crystal & system & functional & remark & result \\
\hline
hydrogen-terminated silicon (100)-(2×1) with singly capped dimer atoms and 0.8 × 10¹⁴ cm⁻² of bromine in place of hydrogen & recoil ejection of Br from the surface, kick along the outward normal to the Br atom, which has 1 Br-Si bond to the surface and is outermost, 1.18 nm² cell at 0 K & PBEsol on r²SCAN geometries & the same calculation in r2SCAN missed its lab check on differences between elements' cohesive energies & frozen-atom removal energy (to take neutral Br far away with every atom frozen) 3.86 eV \\
Si0.5Ge0.5(100)-(2×1), with one H on each dimer atom, then modified (H replaced by F: 1.6 per nm²) & recoil ejection of F from the surface, kick along the outward normal to the F atom, which has 1 F-Si bond to the surface and is outermost, 1.22 nm² cell at 0 K & PBEsol on r²SCAN geometries & not checked against measurements & frozen-atom removal energy (to take neutral F far away with every atom frozen) 6.21 eV \\
rearranged form of amorphous SiO2 with OH, then modified (added HF: 0.7 per nm²) & recoil ejection of F from the surface, kick along the outward normal to the F atom, which has 1 F-Si bond to the surface and lies 1.47 Å below the highest atom, 1.45 nm² cell at 0 K & RPBE on r²SCAN geometries & not checked against measurements; a learned potential made the glass & frozen-atom removal energy (to take neutral F far away with every atom frozen) 6.78 eV \\
a-Si3N4 with F and NH (rearranged structure) & recoil ejection of SiF from the surface, kick along the outward normal to the group SiF as a whole, which has 3 Si-N bonds to the surface and whose Si lies 1.49 Å below the highest atom, 1.16 nm² cell at 0 K & r2SCAN & not checked against measurements; a learned potential made the glass & frozen-atom removal energy (to take neutral SiF far away with every atom frozen) 12.24 eV \\